With r2SCAN+rVV10, we obtain for Ca3AuSn3Bi2 [P-62m] a L* value of 77, an a* (CIELAB colour) of -4, a CIELAB b* of -7 and a CIELAB chroma C* of 8.
With r2SCAN, we obtain for Hf2ZrBi [P4/mmm] a L* value of 77, an a* (CIELAB colour) of -3, a CIELAB b* of -1 and a CIELAB chroma C* of 3.
With r2SCAN, we obtain for Ba3Pd2In3 [Cmcm] a L* value of 75, an a* (CIELAB colour) of 0.00, a CIELAB b* of 2 and a CIELAB chroma C* of 2.
Calculations on PbTaSe2 [P-6m2] with r2SCAN yield a L* value of 67, an a* (CIELAB colour) of 4, a CIELAB b* of -2 and a CIELAB chroma C* of 5.
Calculations on TbSb2 [Cmce] with r2SCAN+rVV10 yield a L* value of 72, an a* (CIELAB colour) of 3, a CIELAB b* of 2 and a CIELAB chroma C* of 4.
With r2SCAN, we obtain for ZrAu8 [I4/mmm] a L* value of 72, an a* (CIELAB colour) of 17, a CIELAB b* of -4 and a CIELAB chroma C* of 17.
With r2SCAN, we obtain for Y2In3 [Cmce] a L* value of 76, an a* (CIELAB colour) of 0.00, a CIELAB b* of -2 and a CIELAB chroma C* of 2.
With r2SCAN, we obtain for YMgNiPd [F-43m] a L* value of 81, an a* (CIELAB colour) of 4, a CIELAB b* of 7 and a CIELAB chroma C* of 8.
Calculations on Ba5GeBr5 [C2/m] with r2SCAN+rVV10 yield a L* value of 46, an a* (CIELAB colour) of 1, a CIELAB b* of 6 and a CIELAB chroma C* of 6.
With r2SCAN, we obtain for Ba2MgIr2Ga [Ibam] a L* value of 77, an a* (CIELAB colour) of 2, a CIELAB b* of -3 and a CIELAB chroma C* of 3.
Calculations on Sc2TiTaN4 [P2/m] with r2SCAN yield a L* value of 84, an a* (CIELAB colour) of -2, a CIELAB b* of 45 and a CIELAB chroma C* of 45.
With r2SCAN, we obtain for Sc6Cu5Ga [Cmmm] a L* value of 68, an a* (CIELAB colour) of 4, a CIELAB b* of 4 and a CIELAB chroma C* of 6.
With r2SCAN, we obtain for CaCu4Si3 [P4/mmm] a L* value of 78, an a* (CIELAB colour) of 3, a CIELAB b* of 38 and a CIELAB chroma C* of 38.
With r2SCAN, we obtain for Ce2YNi2Si2 [R-3m] a L* value of 79, an a* (CIELAB colour) of 0.00, a CIELAB b* of 6 and a CIELAB chroma C* of 6.
With r2SCAN, we obtain for Ba8RhPd2Pt [Cmmm] a L* value of 69, an a* (CIELAB colour) of 7, a CIELAB b* of 5 and a CIELAB chroma C* of 9.
Calculations on Th3AuC [Cmcm] with r2SCAN yield a L* value of 82, an a* (CIELAB colour) of 3, a CIELAB b* of 4 and a CIELAB chroma C* of 5.
With r2SCAN+rVV10, we obtain for Au3Sn2Bi2 [C2/m] a L* value of 86, an a* (CIELAB colour) of -1, a CIELAB b* of -1 and a CIELAB chroma C* of 1.
With r2SCAN, we obtain for NbAgAu [P4/nmm] a L* value of 84, an a* (CIELAB colour) of 1, a CIELAB b* of 4 and a CIELAB chroma C* of 4.
With r2SCAN, we obtain for MgPd2In [P4/mmm] a L* value of 79, an a* (CIELAB colour) of 12, a CIELAB b* of 19 and a CIELAB chroma C* of 23.
With r2SCAN, we obtain for BaCa10Mg2 [Fmmm] a L* value of 88, an a* (CIELAB colour) of 2, a CIELAB b* of 6 and a CIELAB chroma C* of 6.
Calculations on La2NiIn [P4/mmm] with r2SCAN yield a L* value of 82, an a* (CIELAB colour) of -3, a CIELAB b* of 7 and a CIELAB chroma C* of 7.
With r2SCAN, we obtain for TaNb14Ge [P4/mmm] a L* value of 80, an a* (CIELAB colour) of 4, a CIELAB b* of 3 and a CIELAB chroma C* of 5.
With r2SCAN, we obtain for La2Pd3SnGe4 [P-4m2] a L* value of 78, an a* (CIELAB colour) of 2, a CIELAB b* of 3 and a CIELAB chroma C* of 3.
With r2SCAN, we obtain for TiSn [Pnma] a L* value of 71, an a* (CIELAB colour) of 3, a CIELAB b* of 2 and a CIELAB chroma C* of 4.